DFT results

1. BF2 adsorbed on Mo(110): rev-vdW-DF2 net Bader charge on the adsorbate -0.52 e, work function change on adsorption (one adsorbate per 1.12 nm²) 0.21 eV, highest harmonic wavenumber of the adsorbate 1182 cm-1
2. cleavage of H from the cyclic adsorbate cyclo[C(C(CH₂)₂)CHCHC(CH₃)CHCH]*, leaving cyclo[C(C(CH₂)₂)CCHC(CH₃)CHCH]* and H*, on Ru(101̄5): rev-vdW-DF2 C-H distance in the transition state (breaking bond) 1.50 Å, magnitude of the transition state's imaginary frequency (rigid slab) 820 cm-1, net Bader charge on the adsorbate in the transition state -1.04 e, zero-point correction to the forward barrier -0.15 eV
3. β-Si3N4(0001) with 6.0 OH and 6.0 NH per nm², tricarbonyl(trimethylenemethane)ruthenium adsorbed on a full inhibitor layer of bis(dimethylamino)dimethylsilane (bound by SiMe2(NMe2)2 + H* → SiC4H12N* + C2H7N; 2.0 per nm²), less one molecule per cell,, 1.50 nm² cell: transition-state theory on rev-vdW-DF2//r²SCAN+rVV10 (remark: not checked against measurements; the slab has a lower form; with estimated vibrations) Arrhenius activation energy of molecular desorption (250 °C) 0.53 eV, log10 of the rate constant of molecular desorption in s⁻¹ (150 °C) 11.2, log10 of the rate constant of molecular desorption in s⁻¹ (250 °C) 12.4
4. sigma-5 (210)[001] symmetric tilt grain boundary in fcc Ir with Cu impurity, one solute atom per 0.83 nm²: RPBE (remark: the same calculation in r2SCAN missed its lab check) segregation energy from a substitutional site in bulk Ir (negative if bound) (most stable site) -0.18 eV
5. amino-functionalized (001) facet of monoclinic-phase HfO₂, carrying 3.8 NH₂ bridges and 3.8 OH bridges per nm², surface O atom (bonded to 2 Hf; accepting an H bond from O; 0.4 Å below the surface's top heavy atom; one of 4 alike): HSE06 ΔSCF on r²SCAN+rVV10 geometries (remark: its lab check passed, but had no case like this; the surface is metastable, as it has a lower form) core-level O 1s binding energy (from the vacuum level, calibrated to one measured line) 534.04 eV, core-level O 1s binding-energy shift (relative to the substrate's own line) -0.65 eV
6. the gas-phase dissociative ionization e⁻ + As(OH)2 → As(OH)⁺ + OH + 2 e⁻: ωB97M-V//ωB97X-D3(BJ) (remark: not checked against measurements) thermochemical threshold energy at 0 K 11.86 eV
7. added Mo atom in a-TiSi, relaxed from the largest voids, mean over sites: PBEsol on r²SCAN geometries (remark: the same calculation in r2SCAN missed its lab check; a learned potential made the glass; other atoms move most in some hops; some hops end in hardly any well; single hops understate the barrier to diffusion) barrier of the easiest single hop 1.52 eV, solution energy at the easiest hop's saddle (against bulk Mo) 1.65 eV
8. the gas-phase dissociative ionization e⁻ + ZrCpCl3 → ZrCl3⁺ + Cp + 2 e⁻: r²SCAN-D4//ωB97X-D3(BJ) (remark: not checked against measurements) thermochemical threshold energy at 0 K 11.81 eV
9. amorphous InGaZnO₄ surface at a coverage of 6.9 OH per nm², surface O atom (bonded to H and Ga, and to Si of the adsorbate; donating an H bond to O; 0.4 Å above the adsorbate-free surface's top heavy atom) beside intact adsorbed SiH2Cl2, coverage 0.86 per nm²: r²SCAN+rVV10 (remark: one small patch, and a learned potential made the glass; the surface is metastable, as it has a lower form; at best metastable, as a reacted form is lower) bond length O-H 1.01 Å, bond length O-Ga 1.87 Å, bond length O-Si (to the adsorbate) 1.84 Å, hydrogen-bond length from H to its acceptor (donated to O) 1.61 Å
10. NH-decorated oxygen vacancy close to the a-SiO₂/a-InGaZnO₄ interface in model 2, 0.5 Å into the amorphous InGaZnO4 from interface 1: r2SCAN (remark: one site in one model; this method missed its lab check) N-H bond length (charge state 0) 1.019 Å, harmonic N-H stretch wavenumber (charge state 0) 3431 cm-1, anharmonic N-H stretch wavenumber (charge state 0) 3274 cm-1, harmonic N-D stretch wavenumber (charge state 0) 2507 cm-1, anharmonic N-D stretch wavenumber (charge state 0) 2423 cm-1
11. single-layer MoS₂ sheet with 8.6 sulfur atoms removed per square nanometer and 2 O put in place of each, reaction S(surface) + O2(g) → 2 O(surface) + 1/2 S2(g), 1.40 nm² cell: RPBE//r²SCAN+rVV10 (remark: not checked against measurements; a rebuilt layer, which a real surface needn't reach) mean reaction energy (from zero up to this coverage) -1.30 eV
12. initially bare Ag(111), after adsorbing 13.9 Cl per nm², removal of one surface atom as Ag(g), 0.86 nm² cell: rev-vdW-DF2//r²SCAN+rVV10 (remark: not checked against measurements; a rebuilt layer, which a real surface needn't reach; an upper bound) removal energy (at the easiest site found, with any ligands taken from the surface) 2.91 eV
13. gas-phase dissociative electron attachment e⁻ + GaMe2Et → GaMeEt + CH3⁻: B2GP-PLYP-D3(BJ)//ωB97X-D3(BJ) (remark: not checked against measurements) thermochemical threshold energy at 0 K 3.20 eV
14. cobalt metal (P6₃/mmc), cleavage fracture along a (0001) sheet of H_i defects, 19.12 H per nm² or 1 per primitive cell of the plane, neutral cell, cut between atomic planes 1.98 Å apart: RPBE on rescaled PBEsol geometries (remark: not checked against measurements) relaxed work of separation (both faces together) 2.16 J/m²
15. pristine W(110), reaction Hf(NMe2)4 → C8H23HfN4* + H* (by C-H scission; Hf(NMe2)4 = tetrakis(dimethylamido)hafnium) at a full inhibitor layer of chlorotrimethylsilane (bound by SiMe3Cl → SiC3H9* + Cl*; 2.0 per nm²), 1.48 nm² cell, gas at 10 Pa: transition-state theory on rev-vdW-DF2//r²SCAN+rVV10 (remark: not checked against measurements; a product has no bond to the surface, and might desorb; assumes that the H is carried off; the inhibitors move aside, over an unknown barrier; with estimated vibrations) log10 of the net rate per site in s⁻¹, ignoring competing reactions (150 °C) -7.1, log10 of the net rate per site in s⁻¹, ignoring competing reactions (250 °C) -7.0, log10 of the net rate per site in s⁻¹, ignoring competing reactions (350 °C) -6.9
16. periclase (magnesium monoxide), As dopant on a Mg site, charge +1: PBEsol on-site force constant of As (in any direction) 15.0 eV/Å²
17. the gas-phase ion-pair formation e⁻ + SiOClBr → SiClBr⁺ + O⁻ + e⁻: r²SCAN-D4//ωB97X-D3(BJ) (remark: not checked against measurements) thermochemical threshold energy at 0 K 13.28 eV
18. amorphous indium zinc oxide with an atomic In:Zn ratio of 1:3, O atom (of a hydroxyl; neighbours Zn at 2.05 Å (which has 4 O), Zn at 2.06 Å (4 O), Zn at 2.08 Å (5 O); H at 0.985 Å; 0.98 Å from the defect) at interstitial H (charge +1; as a hydroxyl; nearest metals Zn at 2.5 Å, Zn at 2.5 Å, Zn at 2.6 Å, Zn at 2.6 Å and Zn at 2.6 Å): LAK on r²SCAN geometries (remark: such values missed their lab check; a learned potential made the glass; includes a lasting rearrangement of the glass) quadrupole coupling C_Q of ¹⁷O -4.89 MHz, field-gradient asymmetry η 0.80
19. hydroxylated α-Al₂O₃(0001) termination with 15.3 μ-OH/nm², surface Al atom (bonded to 5 O; 1.4 Å below the adsorbate-free surface's top heavy atom) beside the adsorbed product of the step O-MoCl4* + H2O → O-MoCl3(OH)* + HCl (earlier: MoCl5 binds at O-H and loses Cl as HCl), coverage 0.73 per nm²: HSE06 ΔSCF on r²SCAN+rVV10 geometries (remark: its lab check passed, but had no case like this; the product may have lower forms) core-level Al 2p3/2 binding-energy shift (relative to the substrate's own line) 0.40 eV
20. H atom transfer from adsorbed CH₃CH₂CH₂C to the Al-terminated Al₃Ti(110) surface, leaving CH₃CH₂CHC*: r²SCAN+rVV10//rev-vdW-DF2 (remark: the same calculation in rev-vdW-DF2 missed its lab check) activation barrier from the adsorbed reactant 0.56 eV
21. Gd,Ti-codoped m-HfO₂ (P21/c), 12.5% Gd and 6.25% Ti per cation site, compensating V_O on 3.12% of O sites, stress-free, one quasi-random Hf26Gd4Ti2O62 cell: HSE06 (remark: not checked against measurements) shortest edge of the pseudocubic cell 5.186 Å, middle edge of the pseudocubic cell 5.201 Å, longest edge of the pseudocubic cell 5.327 Å
22. α-cristobalite SiO₂ (101) with silanol number αOH = 4.9 nm⁻² (single silanols), C atom (in C6H16MoN3; bonded to 3 H and C; one of 3 alike) of the adsorbed product of the step O-Mo(NtBu)2(NMe2)* → O-Mo(NtBu)(NMe2)(NH)* + Me2C=CH2 (earlier: Mo(NtBu)2(NMe2)2 binds at O-H and loses NMe2 as HNMe2), coverage 0.61 per nm²: r²SCAN ΔSCF on r²SCAN+rVV10 geometries (remark: not checked against measurements; the product may have lower forms) core-level C 1s binding-energy shift (relative to C bonded to 3 H and C in gaseous Mo(NtBu)2(NMe2)2) 0.44 eV, initial-state part of the C 1s shift (relative to C bonded to 3 H and C in gaseous Mo(NtBu)2(NMe2)2) 0.81 eV, final-state (screening) part of the C 1s shift (relative to C bonded to 3 H and C in gaseous Mo(NtBu)2(NMe2)2) -0.37 eV
23. 180°-twisted (antiparallel) PtS₂ bilayer whose stacking slides from AbC AcB to AbC BaC, at +4% biaxial strain, sites lettered from the bottom, anions in capitals: optB86b-vdW (remark: not checked against measurements; sensitive to the choice of valence shells) interlayer binding energy 24.40 meV/Å², sliding barrier 28.76 meV per unit cell, sliding barrier per area 2.445 meV/Å², peak interlayer shear stress 580 MPa
24. the gas-phase dissociative electron attachment e⁻ + HfO(OH) → Hf(OH) + O⁻: r²SCAN-D4//ωB97X-D3(BJ) (remark: not checked against measurements) thermochemical threshold energy at 0 K 6.26 eV
25. (101̄0) face of AlN whose topmost Al atoms each carry one OH and whose topmost N atoms each carry one H, band of the N-H stretch of weakly hydrogen-bonded NH bonded to three Al (6 modes per cell), 0.9 nm² cell: PBEsol mean length of the stretching bonds 1.041 Å
26. gas-phase reaction of PtCl₂(CO)₂ with N₂H₄ giving the oxidative-addition product Pt(NH₂)₂Cl₂(CO)₂: PBE0-D3(BJ)//ωB97X-D3(BJ) (remark: the same calculation in ωB97M-V missed its lab check on transition metals' reaction enthalpies) reaction enthalpy at 298 K 80.4 kJ/mol
27. Ga + Re system (two neutral atoms in free space), lowest electronic state found, head-on collision, by centre-of-mass energy: scalar-relativistic MP2 (remark: not checked against measurements; lacks spin-orbit coupling, which matters here) distance of closest approach (at 1 eV) 1.996 Å, distance of closest approach (at 3 eV) 1.842 Å, distance of closest approach (at 10 eV) 1.625 Å, distance of closest approach (at 100 eV) 1.121 Å
28. gas-phase dissociation Sb(NMe2)2⁺ → Sb(NMe2) + NMe2⁺: ωB97M-V//ωB97X-D3(BJ) (remark: not checked against measurements; a ground state's spin is unsure; the ion is taken intact, though it has a lower isomer) dissociation energy at 0 K 4.83 eV
29. 4H-carborundum, Fe at an interstitial site, 4H polytype, charge 0, spin 1, about C3v symmetry, nucleus: Si with 4 C at 1.87 to 1.94 Å and 1 Fe at 2.33 Å, 2.33 Å from the atom with the most spin, mean of 3 alike: PBEsol on HSE06 geometries net spin on the atom (in its Voronoi cell) 0.005 electrons
30. a Si dangling bond (backed by three O) near the interface of SiO2 on Si0.75Ge0.25(110) strained to Si, 4.3 Å into the amorphous SiO2 from interface 2, total charge 0, reaction: Si• + H2O → Si-OH + H: r²SCAN + transition-state theory with a kT/h prefactor (remark: one path at one site in one model; an end point may not be fully relaxed; not checked against measurements) log10 of the zero-point-corrected reverse rate per second (at 125 °C) 0.0, log10 of the zero-point-corrected reverse rate per second (at 400 °C) 5.5
31. clean SrO-terminated (001) surface of tetragonal SrTiO₃, etch step CF3I(g) → CF3 (on 1 O and 2 Sr) + I (on 2 Sr) (CF3I breaking its C-I bond), 1.21 nm² cell: rev-vdW-DF2//r²SCAN+rVV10 (remark: not checked against measurements) adsorption energy before reaction (negative if bound) -0.88 eV, reaction energy (from the separated reactants to the product) -3.32 eV
32. wurtzite ZnO with Li on 25% of the cation sites and Ga on 25% of the cation sites, stress-free, one quasi-random Zn24Li12Ga12O48 cell: LDA (remark: not checked against measurements) lattice constant a 3.151 Å, lattice constant c 5.055 Å